First-principles data

r²SCAN+rVV10 gives HfSnS3 [Pnma] a density of 4.47 g/cm³ and a cohesive energy of 5.13 eV/atom. When HfSnS3 (orthorhombic, Pnma) is measured, the density is 5.578 g/cm³ (calculated from X-ray cell). r2SCAN gives NaMnZnIn14As16 [C2] a largest atomic moment of 4.03 μB, a magnetisation of 0.05 T, a size of the spin polarisation at Fermi level of 66 % and a lead of parallel spins over the best other order of 47 meV per magnetic atom. r2SCAN gives VMnCo2 (110) [Fm-3m] a work function of 4.72 eV. r2SCAN gives the (10-12) surface of Sc2Hf3Si3 [P63/mcm] a surface energy of 1.69 J/m2. HSE06 gives SrGa2S4 [Fddd] a theoretical band gap of 3.98 eV. Measurements on it find a band gap of 4.4 eV (orthorhombic). r2SCAN predicts that Ta2W6CoAl [Cmmm] has a volume of 15.6 Å³/atom. r2SCAN gives BeInSiN3 [Cc] a theoretical band gap of 2.98 eV. r2SCAN gives In14Ge6SeS28 [P-1] a bulk modulus of 38 GPa. r²SCAN+rVV10 predicts that SrN [C2/m] has an energy of formation of -0.74 eV/atom. r²SCAN+rVV10 gives Cs2C14Te3 [P1] a density of 3.41 g/cm³, an energy above competing phases of 59 meV/atom, a cohesive energy of 6.34 eV/atom and a states at Fermi level of 0.10 per eV per atom. r²SCAN+rVV10 predicts that Na5B6C2N4 [P-3] has a volume of 17.9 Å³/atom. r2SCAN predicts that Y2RuO6 [P21/c] has a largest atomic moment of 1.01 μB, a magnetisation of 0.00 T and a lead of parallel spins over the best other order of -5 meV per magnetic atom.